DFT results

| Crystal | Space group | Case | Theory | Remark | Result |
|---|---|---|---|---|---|
| B4P2AsSb | R3m | neutral Sb vacancy, 72-atom cell | mBEEF | - | net spin magnetic moment per cell 0.999 μB; largest atomic spin magnetic moment 0.340 μB |
| Nb5VW4 (101) surface | P4/mmm | 9.4-Å-thick slab | r²SCAN+SOC | - | calculated band-gap energy 0.0 eV |
| TmH3 | P63/mmc | - | SevenNet-l3i5 (machine-learned potential) | - | mean atomic volume 9 Å³/atom |
| Sr2HgPBi | P21/m | neutral missing Sr atom (VSr) (3-fold site), 30-atom supercell, referenced to the pure elements | MACE-MPA-0 (machine-learned potential) | - | energy of formation 3.4 eV |
| Sc4Ag2ZnGa | R-3m | (11-20) surface, 11.8 Å film | SOGGA | - | work function 3.8 eV |
| Zr3SSe4Te | P3m1 | neutral missing Te atom (VTe), 36 atoms per supercell | r²SCAN+D3(BJ) | - | average displacement of first-nearest-neighbor atoms away from the defect site 0.059 angstrom; max. displacement of host atoms 0.060 angstrom |
| WCl3Br | C2/m | I substituting for Cl (ICl) (2-fold site), with 2.78% iodine | r²SCAN+D3(BJ) | - | length of lattice vector a 12.26 angstrom; lattice constant b 6.629 angstrom; lattice parameter c 8.032 angstrom; mean distance between the dopant and its 2 nearest neighbours 2.660 angstrom; atomic volume change ΔΩ/Ω_0 1.229 % |
| Hf3SnO8 | P2 | - | evGW0@r²SCAN | - | calculated width of the largest electronic gap close to E_F 5.957 eV; calculated HOMO-LUMO gap 5.957 eV |
| Ti4C3O | R-3m | - | DFT-LDA | - | near-Fermi-level density of states (DOS, window half-width ≈ 0.4 eV) 0.398 states/eV per atom |
| ZnInSn | F-43m | - | r2SCAN meta-GGA | - | heat of formation 0.1 eV atom⁻¹ |
| WSn3S4Se4 | R3m | neutral missing S atom (VS) (next to 3 Sn), 48-atom supercell, referenced to the pure elements | r²SCAN+SOC | doubtful: it includes the strain energy of another functional's geometry | energy of formation -0.1 eV |
| strontium thioaluminate | Cccm | neutral missing Sr atom (VSr), 28 atoms per supercell | DFT (PBEsol) | doubtful: the moment doesn't fit the electron count, so bands are partly filled on this k-mesh | net spin magnetic moment per cell 1.749 μB; largest atomic spin magnetic moment 0.305 μB |
| Rh3Si | I4/mcm | - | DFT (PBEsol) | - | mean atomic volume 13 Å³/atom |
| NiPt3O8 | P-3m1 | - | HSE12 | - | calculated band-gap energy 2.5 eV |
| KPdH (100) surface | Cmcm | 8.2-Å-thick slab | r²SCAN+SOC | - | EA 2.5 eV |
| Fe4Al3B2 | P4/mmm | Si substituting for Al (SiAl) (next to 2 Al, 4 B and 8 Fe), 1/12 substitution | OFR2 | - | near-Fermi-level density of states (DOS, window half-width ≈ 0.4 eV) 0.410 states/eV per atom |
| Pd3CuZn2 | P4/mmm | neutral missing Cu atom (VCu), 24 atoms per supercell | r2SCAN meta-GGA | - | average displacement of first-nearest-neighbor atoms away from the defect site -0.032 angstrom; max. displacement of host atoms 0.079 angstrom |
| RhCo2Ni | I4/mmm | - | DFT (PBEsol) | - | near-Fermi-level density of states (DOS, window half-width ≈ 0.2 eV) 1.169 states/eV per atom; average band velocity magnitude at E_F 2.648 10⁵ m/s; DOS spin polarization near E_F -59.95 %; largest atomic spin magnetic moment 1.849 μB |
| lithium hexahydridoplatinate(IV) | Fm-3m | (111) face, 7.6-Å-thick slab | DFT (PBEsol) | - | surface energy per unit area 0.2 J/m² |
| GaAl5P6 | P31m | neutral missing Al atom (VAl) (site 1 of 2), 36 atoms per supercell | r2SCAN meta-GGA | - | average displacement of first-nearest-neighbor atoms away from the defect site -0.003 angstrom; max. displacement of host atoms 0.079 angstrom |
| MgScAlO4 | Imma | neutral F interstitial, 28-atom cell | r2SCAN meta-GGA | - | max. displacement of host atoms 1.566 angstrom |
| RbK3Na2As2 | P3m1 | (11-20) surface, 8.0 Å film | r2SCAN meta-GGA | - | calculated band-gap energy 0.2 eV |
| PtSi2 (001) surface | Pnnm | 12.5-Å-thick slab | HSE06 hybrid DFT | - | calculated band-gap energy 0.0 eV |
| NiTeO4 | Imma | - | PBEsol+DMFT | not the ground state | max. long-lived d moment (PM state) 1.868 μB; max. d-shell μ_inst 1.908 μB |